Calculated properties

When ordered MoS<sub>1.5</sub>Se<sub>0.5</sub> [R3m] is calculated with r2SCAN+D3(BJ), the lattice constant a is 3.203 Å, the lattice constant c is 74.82 Å, the density is 5.501 g/cm³ and the mean distance to the nearest neighbour is 2.423 Å.